a shorted capacitor of tetragonal (P4mm) BaTiO3 (001) between SrO-ended SrRuO3(001) electrodes, 17 cation planes thick, ending in TiO2, at -2% biaxial strain, cubic perovskite SrRuO3 strained to fit the film, abrupt single-domain model, at the interface that the polarization points toward by r2SCAN+rVV10 (remark: not checked against measurements) => areal density of contacts from the film's Ti to the electrode's O 6.6 per nm², shortest length of contacts from the film's Ti to the electrode's O 1.83 Å, mean length of contacts from the film's Ti to the electrode's O 1.83 Å, areal density of contacts from the film's O to the electrode's Sr 26.5 per nm², shortest length of contacts from the film's O to the electrode's Sr 2.84 Å, mean length of contacts from the film's O to the electrode's Sr 2.84 Å
short-circuited metal-ferroelectric-metal capacitor of P4mm PbTiO3(001) with SrO-terminated SrRuO3(001) as the metal, 17 cation planes thick, ending in TiO2, cubic perovskite SrRuO3 strained to fit the film, abrupt single-domain model, with Sn in place of all the outermost cations at its top interface, polarized away from the top interface, at the interface that the polarization points toward by r2SCAN+rVV10 (remark: not checked against measurements) => areal density of contacts from the film's Ti to the electrode's O 6.6 per nm², shortest length of contacts from the film's Ti to the electrode's O 1.81 Å, mean length of contacts from the film's Ti to the electrode's O 1.81 Å, areal density of contacts from the film's O to the electrode's Sr 26.6 per nm², shortest length of contacts from the film's O to the electrode's Sr 2.95 Å, mean length of contacts from the film's O to the electrode's Sr 2.95 Å
short-circuited metal-ferroelectric-metal capacitor of P4mm BaTiO3(001) with SrO-terminated SrVO3(001) as the metal, 17 cation planes thick, ending in TiO2, cubic perovskite SrVO3 strained to fit the film, abrupt single-domain model, at the interface that the polarization points toward by r2SCAN+rVV10 (remark: not checked against measurements) => areal density of contacts from the film's Ti to the electrode's O 6.4 per nm², shortest length of contacts from the film's Ti to the electrode's O 1.86 Å, mean length of contacts from the film's Ti to the electrode's O 1.86 Å, areal density of contacts from the film's O to the electrode's Sr 25.4 per nm², shortest length of contacts from the film's O to the electrode's Sr 2.78 Å, mean length of contacts from the film's O to the electrode's Sr 2.78 Å
FE BaTiO3 (tetragonal, P4mm, (001) orientation) between the O-terminated (110) faces of two RuO2 electrodes shorted together, 11 cation planes thick, ending in TiO2, rutile RuO2 strained to fit the film, abrupt single-domain model, at the interface that the polarization points toward by r2SCAN+rVV10 (remark: not checked against measurements) => areal density of contacts from the film's Ti to the electrode's O 5.1 per nm², shortest length of contacts from the film's Ti to the electrode's O 1.85 Å, mean length of contacts from the film's Ti to the electrode's O 1.85 Å, areal density of contacts from the film's O to the electrode's Ru 5.1 per nm², shortest length of contacts from the film's O to the electrode's Ru 2.00 Å, mean length of contacts from the film's O to the electrode's Ru 2.02 Å
short-circuited metal-ferroelectric-metal capacitor of P4mm PbTiO3(001) with SrO-terminated SrNbO3(001) as the metal, 17 cation planes thick, ending in TiO2, cubic perovskite SrNbO3 strained to fit the film, abrupt single-domain model, at the interface that the polarization points toward by r2SCAN+rVV10 (remark: not checked against measurements) => areal density of contacts from the film's Ti to the electrode's O 6.6 per nm², shortest length of contacts from the film's Ti to the electrode's O 2.01 Å, mean length of contacts from the film's Ti to the electrode's O 2.01 Å, areal density of contacts from the film's O to the electrode's Sr 26.6 per nm², shortest length of contacts from the film's O to the electrode's Sr 2.65 Å, mean length of contacts from the film's O to the electrode's Sr 2.65 Å